Computed values

Crystal & Space group & Method & Result \\
\hline
ilmenite-type MnGeO3 & R-3 & r²SCAN+U, with HSE06's ε∞ & static dielectric constant κ 12.8 \\
Sr5Nb4O15 & P-3m1 & r2SCAN meta-GGA & modulus of rigidity (G) 57 GPa; Young modulus 150 GPa \\
orthorhombic CuMg2InS4 & #31 & r2SCAN meta-GGA & formation energy -1.13 eV/atom \\
trigonal Sn4Se4Br & #164 & r²SCAN+rVV10 & magnetic moment per atom 0.00 μ_B/atom \\